Simulation summary

Q: What does B3LYP give for O3-type NaCoO2?
A: The theoretical lowest direct band-gap energy E_dir is 4.414 eV.

Q: What does GGA-PBEsol give for the (100) surface of ThFe2CSi [Cmcm] (film thickness 7.7 Å)?
A: The vacuum work function is 4.12 eV.

Q: What does GGA-PBEsol give for a Li dopant on an Ag site (LiAg) in L11 PtAg (12.5% Li doping)?
A: The DOS within ~0.4 eV of EF is 0.438 states/eV per atom.

Task: estimate the GGA-PBEsol result for a (110) film of SiO2 (about 9 Å thick, with Se for the outermost O) (remark: doubtful).
Answer: DOS within ~0.2 eV of EF 0.135 states/eV per atom